Li3As2SbO6 (space group C2/m) by DFT (PBE) → mean distance from the As site to its 6 nearest neighbours 2.246 Å
NaLiB2O4 (space group C2) by MACE-MPA-0 (machine-learned potential) → shear modulus (Hill average) 83.81 GPa, Young's modulus (Hill average) 211.9 GPa, highest zone-centre vibration of the computed cell 1031 cm⁻¹, energy relative to the I-4 order with 100% unlike pairs -0.310 meV/atom